Computed values

| crystal | symmetry | theory | remark | Mn2FeAl–Mn2VAl mixing energy (Fm-3m endmembers as reference) [meV per atom] |
|---|---|---|---|---|
| tetragonal Mn4VFeAl2 | No. 123 | DFT (r2SCAN) | doubtful: the cell and its end members may not have kept one structure | -12.19 |